RPBE//rev-vdW-DF2 run on surface reaction Ir(C2H4)F5_ads → IrF5_ads + C2H4_ads over Ir(111) (remark: only an estimate, as no saddle converged) finished: activation barrier from the adsorbed reactant = 1.88 eV
rev-vdW-DF2 run on reaction MoH2Cp2* + H* → MoH2(Cp)* + CpH* on Mo(110) precovered with 11.4 H per nm², 1.75 nm² surface supercell (remark: this method missed its lab check on clean surfaces' barriers; an adsorbed state may be short-lived; the barrier may be far too high, as the path may not begin at the reactant's lowest pose; the barrier may be too low, as DFT didn't follow the whole path; DFT didn't follow the whole path) finished: activation barrier from the separately adsorbed reactants = 1.77 eV